Task: estimate the r²SCAN result for an O atom (bonded to 3 In; 2.88 Å from the defect) at an O vacancy holding one H (charge -1; as H on metal; the missing O was bonded to 1 In, 1 Ga and 2 Zn; nearest metals Ga at 1.9 Å, Zn at 2.4 Å, Zn at 2.5 Å, In at 2.9 Å and Ga at 3.4 Å) in non-crystalline InGaZnO4 formed by cooling at 270 kelvin per picosecond (remark: not checked against measurements; a learned potential made the glass; it may ionize in a larger cell; metals trap two of the electrons, and in HSE06 such forms are almost never as stable as charge +1; without the cell's charged background, about 0.2 eV higher per unit of positive charge; with the core hole its sign may differ).
Answer: O 1s BE shift (initial state only) vs. mean O BE of the defect-free film -0.25 eV and initial-state O 1s core-level binding energy shift relative to the same atom in the defect-free structure 0.37 eV

Q: What does r²SCAN give for an O atom (bonded to 2 In, 1 Ga and 1 Zn; 3.24 Å from the defect) at an O vacancy (charge 0; the missing O was bonded to 2 In and 1 Ga; nearest metals In at 2.2 Å, In at 2.3 Å, Ga at 2.9 Å, In at 3.0 Å and Zn at 3.4 Å) in amorphous multicomponent oxide with In, Ga and Zn cations in a mole ratio of 2:3:1 (remark: not checked against measurements; a learned potential made the glass; it may ionize in a larger cell; with the core hole its sign may differ)?
A: The O 1s BE shift (initial state only) vs. mean O BE of the defect-free film is 0.21 eV and the initial-state O 1s core-level binding energy shift relative to the same atom in the defect-free structure is -0.32 eV.

Q: What does r²SCAN give for an O atom (bonded to 1 In and 3 Zn; 3.68 Å from the defect) at an O vacancy holding one H (charge -1; as H on metal; the missing O was bonded to 1 In, 1 Ga and 2 Zn; nearest metals Ga at 1.9 Å, Zn at 2.0 Å, Zn at 2.3 Å, In at 2.9 Å and Zn at 3.5 Å) in amorphous multicomponent oxide with In, Ga and Zn cations in a mole ratio of 1:3:6 (remark: not checked against measurements; a learned potential made the glass; it may ionize in a larger cell; metals trap two of the electrons, and in HSE06 such forms are almost never as stable as charge +1; without the cell's charged background, about 0.2 eV higher per unit of positive charge; with the core hole its sign may differ)?
A: The O 1s BE shift (initial state only) vs. mean O BE of the defect-free film is -0.27 eV and the initial-state O 1s core-level binding energy shift relative to the same atom in the defect-free structure is 0.04 eV.

Task: estimate the r²SCAN result for an O atom (bonded to 3 Zn; 1.79 Å from the defect) at interstitial H (charge -1; as a hydroxyl; nearest metals Ga at 2.4 Å, Zn at 2.5 Å, Zn at 2.5 Å, Zn at 2.6 Å and Zn at 3.0 Å) in amorphous ternary oxide containing gallium and zinc in a mole ratio of 1 to 5 (remark: not checked against measurements; a learned potential made the glass; it may ionize in a larger cell; metals trap two of the electrons, and in HSE06 such forms are almost never as stable as charge +1; includes a lasting rearrangement of the glass; without the cell's charged background, about 0.2 eV higher per unit of positive charge; with the core hole its sign may differ).
Answer: O 1s BE shift (initial state only) vs. mean O BE of the defect-free film -0.17 eV and initial-state O 1s core-level binding energy shift relative to the same atom in the defect-free structure 0.34 eV